First-principles data

DFT (LDA) gives Zn/Ti co-substituted AlN in the layered hexagonal phase, kept flat, with cation-site fractions of 16.7% and 16.7%, respectively (epitaxially strained to the (0001) plane of the wurtzite phase at -2% biaxial strain, single Al₃₂Zn₈Ti₈N₄₈ SQS) (remark: the same calculation in HSE06 missed its lab check) a calculated VBM–CBM gap (counting any defect levels) of 0.5 eV. DFT-HSE06 predicts that tetragonal (P42/nmc) Hf0.5Zr0.5O2 with Ca on 6.25% of the cation sites and Ta on 12.5% of the cation sites (stress-free, one quasi-random Hf13Zr13Ta4Ca2O64 cell) (remark: not checked against measurements; the tetragonal cell is distorted, and is tetragonal only on average) has a calculated VBM–CBM gap (counting any defect levels) of 5.6 eV. DD-PBE0 on r2SCAN+rVV10 geometries gives perovskite SrZrO₃ containing 1 Sr vacancy and 2 interstitial H per 8 formula units (most stable configuration found, stress-free, Pm symmetry) (remark: not checked against measurements) a calculated VBM–CBM gap of 5.6 eV. HSE06 on r2SCAN+rVV10 geometries gives polar orthorhombic Hf₀.₅Zr₀.₅O₂ (space group Pca2₁) (ε = 0% (biaxial), (011) film, Hf₁₆Zr₁₆O₆₄ SQS supercell, uniform P reversal, oxygen moving across the cation planes via a Pbcm structure) a calculated VBM–CBM gap (at the transition state) of 5.7 eV. HSE06 on r2SCAN+rVV10 geometries gives monolayer ZrSe2 on a polar monolayer of α-In2Se3-type Al2Se3 (1×1 on 1×1 cells, the polar layer strained to fit, the polar layer's dipole towards ZrSe2, which lies on its fourfold side) (remark: not checked against measurements) a calculated VBM–CBM gap of 0.3 eV. HSE06 on r2SCAN+rVV10 geometries gives wurtzite AlN co-doped with Ca (8.33% of cation sites) and Zr (8.33% of cation sites) ((0001)-oriented film at +3% epitaxial strain, biaxial, one Al₄₀Ca₄Zr₄N₄₈ special quasirandom structure, uniform switching through the hexagonal layered (h-BN-type) phase) a calculated VBM–CBM gap (at the transition state) of 2.7 eV. DFT (LDA) gives BaZrO₃ perovskite with 2 Y on Zr sites and 1 oxygen vacancy per 8 f.u. (stress-free Pmm2 phase, lowest-energy configuration sampled) (remark: not checked against measurements) a calculated VBM–CBM gap of 2.6 eV. HSE06 on r2SCAN+rVV10 geometries gives polar Pca2₁ Hf₀.₅Zr₀.₅O₂ containing Ga on 12.5% of cation sites together with compensating O-site vacancies on 3.12% of O sites (ε = 0% (biaxial), (001) film, Hf₁₄Zr₁₄Ga₄O₆₂ SQS supercell, uniform P reversal, oxygen moving across the cation planes via a Pbcm structure) (remark: includes an atom's hop to another site) a calculated VBM–CBM gap (at the transition state) of 5.1 eV. HSE06 on r2SCAN+rVV10 geometries predicts that t-phase HfO₂ (P42/nmc) anion-doped with S on 3.12% of the anion sublattice (fully relaxed Hf₃₂O₆₂S₂ supercell) (remark: not checked against measurements; the tetragonal cell is distorted, and is tetragonal only on average) has a calculated VBM–CBM gap (counting any defect levels) of 4.9 eV. HSE06 on r2SCAN+rVV10 geometries gives Be/Sn co-substituted GaN in the layered hexagonal phase, kept flat, with cation-site fractions of 12.5% and 12.5%, respectively (no applied stress, one SQS realization with cell contents Ga₃₆Be₆Sn₆N₄₈) (remark: this method missed its lab check) a calculated VBM–CBM gap (counting any defect levels) of 1.7 eV. HSE06 on r2SCAN+rVV10 geometries gives w-ZnO with 4.17% Se on the anion sublattice (fully relaxed Zn₄₈O₄₆Se₂ supercell) (remark: this method missed its lab check) a calculated VBM–CBM gap (counting any defect levels) of 2.3 eV. DFT (LDA) predicts that antipolar Pbca-ZrO₂ with 6.25% of the host cations replaced by barium and 12.5% by tantalum (no applied stress, one SQS realization with cell contents Zr₂₆Ta₄Ba₂O₆₄) (remark: not checked against measurements) has a calculated VBM–CBM gap (counting any defect levels) of 2.9 eV. HSE06 on r2SCAN+rVV10 geometries predicts that a bilayer of BiTeBr (Br-Bi-Te from the bottom) on BiTeBr (Te-Bi-Br from the bottom) in AbC BcA stacking (anion positions in capital letters, lowest atomic plane first) (remark: not checked against measurements) has a calculated VBM–CBM gap of 2.1 eV. DFT-r2SCAN gives polar Pca2₁ Hf₀.₂₅Zr₀.₇₅O₂ containing Ca on 6.25% of cation sites together with compensating O-site vacancies on 3.12% of O sites (no applied stress, one SQS realization with cell contents Zr₂₃Hf₇Ca₂O₆₂) (remark: not checked against measurements) a calculated VBM–CBM gap (counting any defect levels) of 4.0 eV. HSE06 on r2SCAN+rVV10 geometries predicts that wurtzite AlN co-doped with Sr (4.17% of cation sites) and Si (4.17% of cation sites) (stress-free, one Al₄₄Sr₂Si₂N₄₈ SQS, homogeneous ferroelectric reversal along the path through the layered-hexagonal nonpolar reference) has a calculated VBM–CBM gap (at the transition state) of 4.1 eV. HSE06 on r2SCAN+rVV10 geometries gives wurtzite AlN co-doped with Mg (16.7% of cation sites) and Zr (16.7% of cation sites) ((0001) epitaxial film, -2% biaxial strain, alloy modeled by one Al₃₂Mg₈Zr₈N₄₈ SQS, polarization reversal of 48 formula units along the lowest path found without constraints) a calculated VBM–CBM gap (at the transition state) of 3.2 eV. DD-PBE0 on r2SCAN+rVV10 geometries predicts that Ca₄Hf₃O₁₀ (Ruddlesden-Popper) ((001) epitaxial film at a biaxial misfit strain of +2%, P21/c phase) (remark: not checked against measurements; the Ruddlesden-Popper cell can't hold tilts that may lower it) has a calculated VBM–CBM gap of 6.6 eV. DFT-PBEsol predicts that antipolar o-Hf₀.₇₅Zr₀.₂₅O₂ (Pbca) with 6.25% Ga cation substitution compensated by 1.56% vacancies on the O sublattice (no applied stress, one SQS realization with cell contents Hf₂₃Zr₇Ga₂O₆₃) (remark: not checked against measurements) has a calculated VBM–CBM gap (counting any defect levels) of 3.6 eV. HSE06 on r2SCAN+rVV10 geometries predicts that P42/nmc tetragonal HfO₂ containing 6.25% barium and 12.5% niobium on the metal sites (no applied stress, one SQS realization with cell contents Hf₂₆Nb₄Ba₂O₆₄) (remark: not checked against measurements; the tetragonal cell is distorted, and is tetragonal only on average) has a calculated VBM–CBM gap (counting any defect levels) of 4.4 eV. HSE06 on r2SCAN+rVV10 geometries predicts that antipolar o-ZrO₂ (Pbca) with 6.25% Lu cation substitution compensated by 1.56% vacancies on the O sublattice (0% biaxial strain relative to the polar phase's (001) plane, lowest-energy orientation for this phase, one Zr₃₀Lu₂O₆₃ SQS cell) (remark: not checked against measurements) has a calculated VBM–CBM gap (counting any defect levels) of 4.9 eV. HSE06 on r2SCAN+rVV10 geometries predicts that HfO₂ in the polar orthorhombic (Pca2₁) phase with anion-site N (3.12%) and compensating vacancies on 1.56% of the O sites ((001) film, in-plane strain 0% (biaxial), Hf₃₂O₆₁N₂ cell, uniform P → −P with polar and spacer layers swapped) has a calculated VBM–CBM gap (at the transition state) of 5.0 eV. DFT-r2SCAN predicts that NaCl-type Al₀.₆₇Sc₀.₃₃N with 8.33% Zn and 8.33% Ti substitution on the cation sublattice (no applied stress, one SQS realization with cell contents Al₂₄Sc₁₆Ti₄Zn₄N₄₈) (remark: the same calculation in HSE06 missed its lab check) has a calculated VBM–CBM gap (counting any defect levels) of 0.3 eV. DFT-r2SCAN predicts that NaCl-type ZnO with 4.17% Na and 4.17% Al substitution on the cation sublattice (no applied stress, one SQS realization with cell contents Zn₄₄Na₂Al₂O₄₈) (remark: the same calculation in HSE06 missed its lab check) has a calculated VBM–CBM gap (counting any defect levels) of 1.6 eV. HSE06 on r2SCAN+rVV10 geometries predicts that wurtzite ZnO with Na on 4.17% of the cation sites and In on 4.17% of the cation sites (stress-free, one quasi-random Zn44Na2In2O48 cell, uniform polarization reversal through the layered hexagonal structure) has a calculated VBM–CBM gap (at the transition state) of 2.5 eV. r2SCAN+rVV10 predicts that monolayer boron phosphide on a polar monolayer of α-In2Se3-type Ga2Se3 (2×2 on √3×√3 cells, rotated by 30°, the polar layer strained to fit, the polar layer's dipole away from boron phosphide, which lies on its sixfold side) (remark: not checked against measurements) has a calculated VBM–CBM gap of 0.7 eV. optB86b-vdW gives a bilayer of PtSSe (S-Pt-Se from the bottom) on GaS in AbbA CbA stacking (sites lettered from the bottom, anions in capitals, strained to a common lattice) (remark: not checked against measurements) a calculated VBM–CBM gap of 1.1 eV. DFT-r2SCAN predicts that Pca2₁ HfO₂ with Y on 3.12% and V on 3.12% of the cation sites (no applied stress, one SQS realization with cell contents Hf₃₀YVO₆₄) (remark: not checked against measurements) has a calculated VBM–CBM gap (counting any defect levels) of 2.0 eV. HSE06 on r2SCAN+rVV10 geometries gives a stack of two identically oriented GeI₂ monolayers in the AbC BcA arrangement (anion positions in capital letters, lowest atomic plane first) (remark: not checked against measurements) a calculated VBM–CBM gap of 2.7 eV. HSE06 on r2SCAN+rVV10 geometries gives Ca/Hf co-substituted GaN in the layered hexagonal phase, kept flat, with cation-site fractions of 16.7% and 16.7%, respectively (epitaxially strained to the (0001) plane of the wurtzite phase at 0% biaxial strain, single Ga₃₂Ca₈Hf₈N₄₈ SQS) (remark: this method missed its lab check) a calculated VBM–CBM gap (counting any defect levels) of 2.7 eV. HSE06 on r2SCAN+rVV10 geometries gives the polar o-phase of Hf₀.₅Zr₀.₅O₂ (Pca2_1) with Si substituting 3.12% of the cations and 3.12% of the O sites left vacant without charge compensation (zero stress, single Zr₁₆Hf₁₅SiO₆₂ SQS, homogeneous polarization switching via Pbcm, O ions crossing the cation planes) a calculated VBM–CBM gap (at the transition state) of 2.6 eV. DFT-r2SCAN predicts that antipolar Pbca-HfO₂ with 6.25% of the host cations replaced by yttrium and 6.25% by phosphorus (no applied stress, one SQS realization with cell contents Hf₂₈Y₂P₂O₆₄) (remark: not checked against measurements) has a calculated VBM–CBM gap (counting any defect levels) of 4.4 eV. DFT-r2SCAN predicts that polar Pca2₁ HfO₂ containing Ba on 6.25% of cation sites together with compensating O-site vacancies on 3.12% of O sites ((111) layer biaxially strained by -2%, one Hf₃₀Ba₂O₆₂ quasirandom cell, no configurational averaging) (remark: not checked against measurements) has a calculated VBM–CBM gap (counting any defect levels) of 4.5 eV.